Computed values

Task: estimate the r2SCAN+rVV10//rev-vdW-DF2 result for the reaction CH3C(CH)CHC(CH3)CH2O* → CH3C(C)CHC(CH3)CH2O* + H* on Ru(0001) (remark: the same calculation in rev-vdW-DF2 missed its lab check).
Answer: activation barrier from the adsorbed reactant 0.21 eV

Q: What does rev-vdW-DF2 give for Hf(HBr)(NH₂)Br(ads) → Hf(NH₂)Br(ads) + HBr(ads) on mixed-terminated (Hf/N) HfN(100) (remark: this method missed its lab check; the program warned about an electronic state; freeing the products takes more than this barrier; only an estimate, as no saddle converged; a reactant or product has no intact minimum)?
A: The activation barrier from the adsorbed reactant is 0.11 eV.